First-principles data

| compound | space group | case | method | relaxation volume Ω_rel of an interstitial phosphorus atom [Å3] | net spin moment change of the simulation cell after inserting one phosphorus atom [μB] |
|---|---|---|---|---|---|
| Ge2AsTe6 | C2/c | interstitial P | r²SCAN+rVV10 | 62.3 | 0.00 |